NbO<sub>4</sub>Ru (Cmmm), Cl<sub>O</sub> defect (next to 2 Nb and 1 Ru), 1 in every 16 substituted / DFT (PBEsol) / N(E) within ~0.4 eV of E<sub>F</sub> 0.553 states/eV per atom
NbO<sub>7</sub>ScY<sub>2</sub> (Cm), (010) face, t<sub>film</sub> = 14.4 Å / DFT (PBE) / avg. NN distance r<sub>NN</sub> 1.966 angstrom / slab thickness between the outermost nuclei 13.03 angstrom / minimum atomic pair distance r<sub>min</sub> 1.819 angstrom